Simulation summary

1. diamond cubic Si, Te_Si-Pt_Si associate, in its lowest form at each charge: DD-r2SCAN relaxation volume of the defect with charge +2, electron chemical potential at the VBM 11.5 Å³, ΔV_rel (q = +2, E_F = E_C) 6.1 Å³, ∂E^f/∂ε_biax, (001) plane, tensile ε > 0, q = +2, E_F = VBM -90 meV/%, strain derivative of the defect formation energy for uniaxial stress along [110] (tensile strain positive), charge state +2, E_F at the VBM, minimum over defect orientations -102 meV/%, strain coefficient of the formation energy (tension positive) for uniaxial loading along [110] with free lateral relaxation, most positive over orientations, charge +2, Fermi level at E_V 17 meV/%